| formula | symmetry | theory | result |
|---|---|---|---|
| KGePo₃ | P1̄, No. 2 | r2SCAN+rVV10 | nearest neighbours (Ge–Po) 2.67 Å; nearest neighbours (K–Po) 3.56 Å |
| PdCuAuGa | Pmmm, No. 47 | r²SCAN | states at Fermi level with spin-orbit coupling 0.44 per eV per atom |
| RbSnP₂S₇ | C2, No. 5 | r2SCAN+rVV10 | electrons per atom (filled shells, Rb 4p) 6.0; band centre from the valence band top (filled shells, Rb 4p) -11.34 eV; electrons per atom (filled shells, Sn 5s) 1.6; band centre from the valence band top (filled shells, Sn 5s) -6.56 eV; electrons per atom (filled shells, Sn 5p) 1.7; electrons per atom (filled shells, P 3p) 2.8 |
| C3H2N2O3 | P21/c | r2SCAN+rVV10 | energy above hull 99 meV/atom; cohesive energy 5.27 eV/atom; density 1.81 g/cm³ |
| TlSrTeI | R3m, No. 160 | HSE | theoretical band gap 2.95 eV |
| Ti₃Ru₂Zn | P4/mmm, No. 123 | r²SCAN | unscreened plasma energy of free electrons 2.79 eV; least unscreened plasma energy over polarisations 2.70 eV; lowest plasmon 13.85 eV; sunlight absorbed by an opaque piece 43 %; daylight through a 10 nm film 17 %; width of hyperbolic range 0.00 eV |
| Sc₈MgNi₂ | C2/m, No. 12 | r²SCAN | states at the Fermi level per eV per atom of its element (Sc 3d) 0.77; states at the Fermi level per eV per atom of its element (Ni 3d) 0.21 |
| Pd₂CuBi | P4/mmm, No. 123 | r²SCAN | volume 17.0 Å³/atom |
| SrIr₆In₆ | Immm, No. 71 | r²SCAN | width of hyperbolic range 0.00 eV; mean interband ε2 from 800 to 2500 nm 38 |
| Pt₂NiGa | I4/mmm, No. 139 | r²SCAN | elastic constant (C11) 295 GPa; elastic constant (C12) 185 GPa; elastic constant (C13) 181 GPa; elastic constant (C33) 273 GPa; elastic constant (C44) 91.7 GPa; elastic constant (C66) 112 GPa |
| Li4Mn3V(PO4)4 | Pm | HSE | theoretical least direct gap 3.81 eV |
| Ac4AuS7 | C2/m | r2SCAN+rVV10 | volume 27.1 Å³/atom |
| LaCo2Ga2B | P4/mmm | r²SCAN | interband ε2 (3 eV) 12; interband ε2 (5 eV) 9.1 |
| Sr₂NiPoO₆ | C2/m, No. 12 | r²SCAN | Neel temperature 106 K; mean field temperature 172 K; Curie Weiss temperature -267 K; magnon bandwidth 72 meV; fastest magnon speed 44 km/s |
| BaCaPt8B2 | P6/mmm | r²SCAN | permittivity at 633 nm (ε1) -1.9; permittivity at 633 nm (ε2) 22 |
| Fe₇(HPO₄)₄(PO₄)₂ | P1̄, No. 2 | r2SCAN+U | shear modulus 40.6 GPa; Young's modulus 107 GPa; Poisson ratio 0.32; density 3.66 g/cm³; hydrostatic bulk modulus 94.3 GPa; universal anisotropy index 0.67 |
| TiCrMn₂ | P4/mmm, No. 123 | r²SCAN | quadrupole coupling size (Cr) 5.99 MHz; highest NQR line (Cr) 3.00 MHz; field gradient Vzz (Mn) 0.26 ×10²¹ V/m²; field gradient's asymmetry (Mn) 0.00; quadrupole coupling size (Mn) 2.09 MHz; highest NQR line (Mn) 0.628 MHz |
| Y₂Ni₃RhGa₄ | P4̄m2, No. 115 | r²SCAN | mean Bader basin volume (Y) 15.3 Å³; mean Bader basin volume (Ni) 16.2 Å³; mean Bader basin volume (Rh) 20.2 Å³; mean Bader basin volume (Ga) 15.9 Å³ |
| Rh₄GeSb₃ | Pm, No. 6 | r²SCAN | elastic constant (C44) 76.1 GPa; elastic constant (C55) 86.7 GPa; elastic constant (C66) 91.1 GPa; elastic constant (C15) 8.2 GPa; elastic constant (C25) 1.8 GPa; elastic constant (C35) -1.4 GPa |
| Rb₂Nb₃O₅Cl₇ | C2/c, No. 15 | r²SCAN | field gradient Vzz (Rb) -2.00 ×10²¹ V/m²; field gradient's asymmetry (Rb) 0.99; quadrupole coupling size (Rb) 6.46 MHz; highest NQR line (Rb) 3.72 MHz |
| Cs₂CuFeBr₆ | I4/mmm, No. 139 | HSE | sizes of the largest moments within atomic spheres (Fe) 4.00 μB |
| Cr₂TcAsO₆ | P1, No. 1 | HSE | theoretical band gap 1.90 eV |
| CaBi₅ | Cmmm, No. 65 | r2SCAN+rVV10 | states at the Fermi level 0.44 per eV per atom |
| Bi₃CmS₆ | P2₁/m, No. 11 | r2SCAN+rVV10 | electron effective mass 0.75 m_e |